{"compound": "hexagonal VN", "space_group": "P-6m2", "system": "Li atom occupying a vanadium lattice site (Li_V), rich limits set by the pure elements or spontaneous vacancies, ignoring other compounds", "method": "optB86b-vdW on r²SCAN geometries", "remark": "not checked against measurements", "defect formation energy of dissolved Li, V-rich chemical potentials, bulk Li reference [eV]": 3.00, "defect formation energy of dissolved Li, N-rich chemical potentials, bulk Li reference [eV]": 0.27}
{"compound": "Ni3Si", "space_group": "Pm-3m", "system": "Ir on Ni's site", "method": "RPBE on r²SCAN geometries", "remark": "not checked against measurements", "dissolution energy of Ir with elemental bulk Ir and Ni as reference states [eV]": 0.33}
{"compound": "Ti2AlN", "space_group": "P63/mmc", "system": "interstitial Au", "method": "optB86b-vdW on r²SCAN geometries", "remark": "not checked against measurements", "solution energy of Au relative to bulk Au [eV]": 1.47}
{"compound": "orthorhombic TiSi", "space_group": "Pnma", "system": "Os atom occupying a Ti lattice site (Os_Ti), rich limits set by the pure elements or spontaneous vacancies, ignoring other compounds", "method": "optB86b-vdW on r²SCAN geometries", "remark": "not checked against measurements", "defect formation energy of dissolved Os, Ti-rich chemical potentials, bulk Os reference [eV]": 2.13, "defect formation energy of dissolved Os, Si-rich chemical potentials, bulk Os reference [eV]": 0.58}